Calculated properties

compound & space group & system & functional & remark & result \\
\hline
C$_{2}$InV & R3m, No. 160 & substitutional phosphorus on the carbon site ($\mathrm{P_{C}}$) (next to 1 In and 3 V), dopant: P, 7.14% & BLYP & doubtful: the moment doesn't fit the electron count, so bands are partly filled on this k-mesh & net spin moment of the cell 0.531 μB; largest spin moment on one atom 0.067 μB \\
B$_{4}$FeTh & Cmmm, No. 65 & - & GGA-PBEsol & - & magnetic moment 0.06 μB/atom \\